## trigonal Bi2Pt [P31m]
DFT (r2SCAN) results
electron-phonon resistivity at 300 K along the direction of highest conductivity: 40.96 uOhm cm
ρ_max/ρ_min over crystal directions: 1.68
electrical resistivity due to phonon scattering at 77 K, calculated with Ziman's formula and the r2SCAN functional: 12.92 uOhm cm
temperature coefficient of resistivity (TCR) due to electron-phonon scattering at 300 K, calculated with r2SCAN: 0.339 % per K
Drude relaxation time at 300 K (r2SCAN): 8.4 fs
unscreened plasma frequency ωp from the r²SCAN functional: 3.21 eV